First-principles data

The (010) surface of Sr2PtZn [P21/m] (6.6 Å film) was studied in r2SCAN+SOC, where its work function equals 2.78 eV.
The (100) surface of Fe2PdNi [I4/mmm] (9.0 Å film) was studied in r2SCAN, where its work function equals 4.49 eV.
Within HSE06, the (110) surface of Ba2IrAuGe [P4/nmm] (8.7 Å film) is found to have a work function of 2.56 eV.
The (010) surface of ScTa2Ru [Immm] (6.7 Å film) was studied in HSE06, where its work function equals 4.51 eV.
Within HSE06, a (100) film of TaRuRhGe (about 8 Å thick, with Co for the outermost Rh) is found to have a work function of 4.58 eV.
The (100) surface of MgLaRhGe2 [I-4m2] (12.5 Å film) was studied in optB88-vdW, where its work function equals 3.67 eV.
Within r2SCAN, the (101) surface of Zr2Ir [I4/mcm] (6.4 Å film) is found to have a work function of 3.83 eV.
Within r2SCAN+SOC, the (001) surface of RuPt2 [I4/mmm] (11.7 Å film) is found to have a work function of 5.48 eV.
The (010) surface of Ag3Zn3Ga2 [C2/m] (6.8 Å film) was studied in HSE06, where its work function equals 3.99 eV.
Within PBEsol, the (100) surface of VRh8 [I4/mmm] (8.0 Å film) is found to have a work function of 4.57 eV.
Within HSE06, the (101) surface of YZr4Ru5 [P4/mmm] (9.6 Å film) is found to have a work function of 3.38 eV.
Within LDA, a slab cut parallel to the (0001) plane of Ti6Bi2N (about 14 Å thick (on the ordered crystal's own axes)) is found to have a work function of 4.16 eV.
The (001) surface of Nb3MoRu [Cmcm] (9.0 Å film) was studied in optPBE-vdW, where its work function equals 4.54 eV.
The (11-20) surface of Ta3VN4 [P-6m2] (5.8 Å film) was studied in r2SCAN, where its work function equals 4.29 eV.
Within PBEsol, the (100) surface of MnCr2TaO8 [Cmmm] (9.5 Å film) (remark: not the ground state) is found to have a work function of 5.50 eV.
The (10-11) surface of Cr8Ru5 [R-3m] (7.9 Å film) was studied in r2SCAN, where its work function equals 4.45 eV.